Simulation summary

We ran r²SCAN on ZnAlON [Pca21] and found that its 44 component of the elastic stiffness tensor in Voigt notation is 68.0 GPa, its 55 component of the elastic stiffness tensor in Voigt notation is 78.1 GPa and its 66 component of the elastic stiffness tensor in Voigt notation is 72.7 GPa.
We ran r2SCAN+U shifted to the HSE06 gap on Na2NiRhF8 [Cmmm] and found that its direct absorption edge (α = 10 μm⁻¹) is 3.57 eV, its α at 589 nm (direct transitions only) is 0.028 per μm and its maximum theoretical PV efficiency for a 0.5-micrometer-thick absorber (direct absorption only) is 14.9 %.
We ran r2SCAN+rVV10 on monoclinic LaPI [#12] and found that its ΔH$_{f}$ is -1.55 eV/atom.
When tetragonal CsPbBrCl$_{2}$ [#127] is calculated with r2SCAN+rVV10, the mean net atomic charge of Cs from Bader analysis is 0.88 e, the mean net atomic charge of Pb from Bader analysis is 1.28 e, the mean net atomic charge of Br from Bader analysis is -0.70 e and the mean net atomic charge of Cl from Bader analysis is -0.73 e.
We ran r²SCAN on SrPd3CuB [P6/mmm] and found that its shear modulus is 53.5 GPa, its modulus of elasticity is 140 GPa, its Poisson ratio is 0.31, its density is 8.30 g/cc, its bulk modulus is 120 GPa and its universal elastic anisotropy (A$_{U}$) is 0.26.
We ran r2SCAN+rVV10 on C3H6S4 [P21/c] and found that its bulk modulus B$_{0}$ is 14 GPa.
We ran r2SCAN+SOC on rhombohedral Na$_{4}$Ac$_{3}$SbS$_{8}$ [#166] and found that its spin splitting of the valence band is 0.00 meV, its spin-splitting parameter α of the valence band is 0.00 eV Å, its SOC-induced conduction-band spin splitting is 0.00 meV and its spin-splitting coefficient α$_{CB}$ is 0.00 eV Å.
When Ta2NiTe7 [C2/m] is calculated with r2SCAN+rVV10, the ρλ product along the least favorable axis is 749 ×10⁻¹⁶ Ω m².
We ran r2SCAN+rVV10 on monoclinic Na$_{2}$CaOsCl$_{8}$ [#10] and found that its cell volume per atom is 24.9 Å^3/atom.
We ran r2SCAN+U+rVV10 on Cs2KVBr6 [Fm-3m] and found that its calculated bandgap is 1.48 eV.
We ran r²SCAN on monoclinic Hf$_{5}$O$_{2}$ [#15] and found that its average QTAIM atomic volume of Hf is 18.9 Å3 and its average QTAIM atomic volume of O is 9.9 Å3.
We ran r²SCAN on monoclinic Sc$_{2}$Hf [#12] and found that its ΔH$_{f}$ is 0.02 eV/atom.